Simulation summary

When C substituting for O (next to 2 Sn) in La2Sn2O7 in Fd-3m (1 in 28) is calculated with HSE06 (remark: doubtful: two programs disagree under PBEsol), the largest spin moment on one atom is 1.178 μB.
When lutetium incorporated on the niobium sublattice (LuNb) in triclinic Nb2Cu3O8 in No. 2 (1/4 substitution) is calculated with GGA-PBEsol (remark: not the ground state), the largest spin moment on one atom is 0.559 μB.
When the (110) surface of TiMnIrGe in F-43m (6.3 Å film) is calculated with r²SCAN (remark: doubtful), the largest spin moment on one atom is 3.712 μB.
When tin incorporated on the palladium sublattice (Sn_Pd) in cubic Pd3V in No. 221 (1/24 substitution) is calculated with r²SCAN (remark: not the ground state), the largest spin moment on one atom is 1.923 μB.
When BaCuSi2O6 in I4/mmm is calculated with r2SCAN+D4, the largest spin moment on one atom is 0.680 μB.
We ran PBEsol+U on H4CuBO4Cl in P4/n and found that its largest spin moment on one atom is 0.733 μB.
We ran LDA on a (100)-oriented surface of tetragonal MoCs2OBr5 in No. 107 (11.2 Å slab) and found that its largest spin moment on one atom is 0.809 μB.
We ran WC on trigonal Fe2MgBa3O9 in No. 164 and found that its largest spin moment on one atom is 2.260 μB.
We ran r²SCAN on chromium incorporated on the bismuth sublattice (CrBi) (site 1 of 2) in beta-bismuth tantalate (1/4 substitution) (remark: doubtful: differences from other cells or methods may come from unequal k-meshes, smearings or other settings) and found that its largest spin moment on one atom is 2.583 μB.
We ran GGA-PBEsol on Mn4SnO8 in C2/m (remark: not the ground state) and found that its largest spin moment on one atom is 3.397 μB.
When orthorhombic MnTeMoO6 in No. 18 is calculated with r²SCAN (remark: not the ground state), the largest spin moment on one atom is 4.340 μB.
When the neutral fluorine vacancy (VF) (site 3 of 3) in monoclinic AgFeKF6 in No. 5 (simulation box of 27 atoms) is calculated with B3LYP, the largest spin moment on one atom is 4.156 μB.
We ran r²SCAN on triclinic VSc2MgO6 in No. 1 and found that its largest spin moment on one atom is 0.813 μB.
When the neutral bismuth vacancy (VBi) (site 1 of 2) in rhombohedral SnBi2SrO6 in No. 146 (simulation box of 30 atoms) is calculated with r²SCAN, the largest spin moment on one atom is 0.120 μB.
When the (001) surface of MnAu8Cu2 in C2/m (12.1 Å film) is calculated with GGA-PBEsol (remark: doubtful: the result may have an error that comes from the set-up or the analysis), the largest spin moment on one atom is 4.031 μB.
We ran HSE06+D3(BJ) on monoclinic Pt3VS3Se5 in No. 8 and found that its largest spin moment on one atom is 1.609 μB.